Formula; Space group; Theory; Remark; Result
TaTiV2N4; Pmm2, orthorhombic; MACE-MPA-0 (machine-learned potential); without LO-TO splitting; highest Γ-point phonon frequency 558 1/cm
In3Al3P5Bi; Cm; DFT-PBEsol; -; "v_t (polycrystal) 2.695 km s⁻¹; Θ_D (elastic) 308.4 K"